Calculated properties

r2SCAN+rVV10 gives ordered CaBr$_{0.5}$Cl$_{1.5}$ (space group #24) a total magnetic moment per atom of 0.0 Bohr magnetons per atom.
DFT-PBE predicts that CoBeB (space group #63) has a total magnetic moment per atom of 0.1 Bohr magnetons per atom.
r2SCAN+rVV10 gives cubic perovskite CsHgF3 (space group Pm-3m) a total magnetic moment per atom of 0.0 Bohr magnetons per atom.
DFT-r2SCAN predicts that Ba$_3$CdAl$_2$Si$_3$ (space group #189) has a total magnetic moment per atom of 0.1 Bohr magnetons per atom.
DFT-r2SCAN predicts that rhombohedral K₃PrS₃ (space group R3c) (remark: 4f moments left out) has a total magnetic moment per atom of 0.0 Bohr magnetons per atom.
DFT-r2SCAN predicts that Pd$_2$BeAl (space group #4) has a total magnetic moment per atom of 0.0 Bohr magnetons per atom.
r2SCANh predicts that LuTaO$_4$ (lutetium tantalate) (space group #18) has a total magnetic moment per atom of 0.0 Bohr magnetons per atom.
DFT-r2SCAN predicts that KLi$_2$Fe$_6$Ge$_4$ (space group #191) has a total magnetic moment per atom of 0.0 Bohr magnetons per atom.
HSEsol gives NaGaTeSe (space group I212121) a total magnetic moment per atom of 0.0 Bohr magnetons per atom.
r2SCAN+rVV10 gives TlAlSe$_2$ (space group #140) a total magnetic moment per atom of 0.0 Bohr magnetons per atom.
r2SCAN+rVV10 predicts that LiCuS (space group #72) has a total magnetic moment per atom of 0.0 Bohr magnetons per atom.
DFT-r2SCAN gives NaAgPb$_2$F$_6$ (space group #146) a total magnetic moment per atom of 0.0 Bohr magnetons per atom.
DFT-r2SCAN gives RuPdP (space group #216) a total magnetic moment per atom of 0.0 Bohr magnetons per atom.
DFT-r2SCAN predicts that MgZn3Te4 (space group P-43m) has a total magnetic moment per atom of 0.0 Bohr magnetons per atom.
DFT-r2SCAN gives Mg$_2$Nb$_3$F$_{15}$ (space group #10) (remark: the magnetic order is undecided) a total magnetic moment per atom of 0.2 Bohr magnetons per atom.
r2SCAN+U gives SrMnF$_5$ (space group #71) a total magnetic moment per atom of 0.0 Bohr magnetons per atom.
DFT-r2SCAN gives CaAl$_2$O$_4$ (monocalcium aluminate) (space group #2) a total magnetic moment per atom of 0.0 Bohr magnetons per atom.
r2SCAN+U+rVV10 predicts that Rb3Mn2F9 (space group R-3m) (remark: the magnetic order is undecided) has a total magnetic moment per atom of 0.6 Bohr magnetons per atom.
DFT-r2SCAN gives NbMoSi$_4$ (space group #181) a total magnetic moment per atom of 0.0 Bohr magnetons per atom.
r2SCAN+rVV10 gives PtO2 (space group P21/c) a total magnetic moment per atom of 0.0 Bohr magnetons per atom.
r2SCAN+U predicts that V2WCl7 (space group Cm) has a total magnetic moment per atom of 0.0 Bohr magnetons per atom.
DFT-PBE gives Ni2P (space group P-62m) a total magnetic moment per atom of 0.0 Bohr magnetons per atom.
DFT-r2SCAN gives FeCo6Ga (space group P-6m2) a total magnetic moment per atom of 1.6 Bohr magnetons per atom.
r2SCAN+D4 gives monoclinic SbAsCl₅F₃ (space group Cm) a total magnetic moment per atom of 0.0 Bohr magnetons per atom.